DFT results

Q: What does DFT-PBEsol give for Au$_{5}$InGe (P4/mmm, no. 123)?
A: The bulk elastic modulus is 126 GPa.

Task: estimate the DFT-r2SCAN result for TaAl (P2$_{1}$3, no. 198).
Answer: volume 17.1 Å³ per atom

Task: estimate the rVV10 result for Zr$_{3}$S$_{4}$Te$_{2}$ (P3m1, no. 156) (remark: without LO-TO splitting).
Answer: highest phonon wavenumber at q = 0 (without LO–TO splitting) 309 cm⁻¹

Task: estimate the DFT-r2SCAN result for Sc$_{5}$Y$_{3}$N$_{8}$ (P4mm, no. 99) (remark: without LO-TO splitting).
Answer: highest phonon wavenumber at q = 0 (without LO–TO splitting) 631 cm⁻¹

Q: What does DFT-r2SCAN give for KYTe$_{2}$ (P-3m1, no. 164)?
A: The hole effective mass m$_{h}$* harmonically averaged over directions is 0.368 mₑ.

Task: estimate the Stillinger-Weber (force field) result for ordered Hg$_{0.25}$Cd$_{0.75}$Se$_{0.25}$Te$_{0.75}$ (P3m1, no. 156).
Answer: lowest zone-center optical phonon frequency (negative if imaginary) 32.92 cm⁻¹

Task: estimate the PET-OMat-S (machine-learned potential) result for ordered In$_{0.5}$Al$_{1.5}$BSb$_{3}$ (P3m1, no. 156).
Answer: volume 27.0 Å³ per atom

Q: What does optB88-vdW give for Ba$_{2}$Ni$_{3}$S$_{5}$ (Cmmm, no. 65)?
A: The net magnetic moment μ is 0.14 Bohr magnetons per atom.

Q: What does DFT-HSE06 give for Sr$_{3}$Zn$_{3}$BiAs$_{2}$H$_{3}$ (R3, no. 146) (at 5 GPa)?
A: The computed smallest direct gap is 2.034 eV.

Task: estimate the r2SCAN+D3(BJ) result for RbH$_{2}$I (Pmmn, no. 59).
Answer: electron effective mass 0.48 mₑ

Task: estimate the DFT-r2SCAN result for In$_{3}$PSb$_{2}$ (Pmm2, no. 25).
Answer: theoretical density 5.382 g/cm³, mean NN distance 2.686 Å, lattice parameter a 4.478 Å, cell parameter along the b axis 13.48 Å, cell parameter along the c axis 6.328 Å and average distance from the In site to its 4 nearest neighbors 2.748 Å

Q: What does optPBE-vdW give for ordered AgIn$_{0.5}$Al$_{0.5}$SSe (P1, no. 1)?
A: The volume is 25.4 Å³ per atom.

Task: estimate the MS0 result for ordered KMg$_{0.5}$Zn$_{0.5}$F$_{3}$ (Fm-3m, no. 225).
Answer: electron effective mass 0.53 mₑ

Q: What does PET-OMAD-S (machine-learned potential) give for ordered Cd$_{0.75}$Mg$_{0.25}$Se$_{0.25}$Te$_{0.75}$ (Pmm2, no. 25)?
A: The lowest zone-center optical phonon frequency (negative if imaginary) is 30.33 cm⁻¹, the Tr(κ$_{L}$)/3 at 300 K is 3.840 W/(m·K) and the average κ$_{L}$ at 300 K (isotopically pure) is 3.889 W/(m·K).

Task: estimate the DFT-PBEsol result for CaY$_{4}$ (I4/m, no. 87).
Answer: DOS within ~0.2 eV of E$_{F}$ 1.641 states/eV per atom, Voigt–Reuss–Hill shear modulus 19.77 GPa, Hill Young's modulus E$_{H}$ 50.02 GPa, c$_{11}$ 56.63 GPa, c$_{12}$ 22.01 GPa and c$_{13}$ 27.27 GPa

Q: What does PET-OMat-S (machine-learned potential) give for Ba$_{4}$Pt$_{2}$ZnCuSb$_{4}$ (Imm2, no. 44) (remark: without LO-TO splitting)?
A: The highest phonon wavenumber at q = 0 (without LO–TO splitting) is 170 cm⁻¹.